Calculated properties

formula  space group  case  method  remark  result
hafnium diboride (HfB2)  P6/mmm, hexagonal  Ru diffusion by exchange with a vacancy, on the Hf sublattice, in a pair with one Hf vacancy  r2SCAN  not checked against measurements; a lower path may be missing; activation energies built on it missed their lab check  migration energy in the (001) plane 5.43 eV; highest saddle-point energy for solute jumps, relative to the most stable solute–vacancy pair 3.71 eV
Sc-doped, O-deficient Pca2_1 HfO2 with Sc on 6.25% of cation sites and O vacancies on 1.56% (charge-compensating) plus 1.56% (uncompensated) of the O sites  -  no applied stress, one quasirandom Hf30Sc2O62 supercell, single-domain homogeneous reversal by way of the T phase (P4_2/nmc)  PBEsol  not checked against measurements  energy of the polarization-reversed state with respect to the starting state, for a fixed dopant arrangement 13.7 meV per formula unit; spontaneous polarisation along c, taken as half the switched charge 50.9 μC cm⁻²
amorphous GaZnO_x (Ga/Zn = 2/1)  -  O atom (neighbours Ga at 1.80 Å (which has 4 O), Ga at 1.85 Å (4 O), Zn at 2.00 Å (4 O); 3.36 Å from the defect) at an O vacancy (charge +2; the missing O was bonded to 2 Ga and 1 Zn; nearest metals Zn at 2.6 Å, Ga at 2.9 Å, Ga at 3.0 Å, Ga at 3.1 Å and Ga at 3.2 Å)  HSE06 ΔSCF on r²SCAN geometries  not checked against measurements; a learned potential made the glass; without the cell's charged background, about 0.2 eV higher per unit of positive charge  O 1s XPS binding energy shift vs. the mean over O atoms in the defect-free film 0.12 eV
Y2Pd2In  P4/mbm, tetragonal  relaxed using the r2SCAN functional  r2SCAN  -  G/A (ballistic) across (001) 0.420 ×10¹⁵ S/m²; G/A (ballistic) across (100) 0.334 ×10¹⁵ S/m²; G/A (ballistic) across (110) 0.337 ×10¹⁵ S/m²; G/A (ballistic) across (101) 0.434 ×10¹⁵ S/m²; G/A (ballistic) across (111) 0.436 ×10¹⁵ S/m²